DFT results

At the r2SCAN+rVV10 level, orthorhombic CuFeI4 [I222, orthorhombic] shows an E_form of -0.31 eV per atom.
At the DFT (r2SCAN) level, Ti2TlCBi2 [P63/mmc] shows an E_form of -0.43 eV per atom.
According to DFT (r2SCAN), cubic MgAg2Sn [Fm-3m, cubic] has an E_form of -0.03 eV per atom.
At the r2SCAN+rVV10 level, orthorhombic MoF4 [Fddd, orthorhombic] shows an E_form of -2.63 eV per atom.